DFT results

## NaMnBi intermetallic (#63)
r2SCAN+rVV10 results
energy of formation: -0.28 eV/atom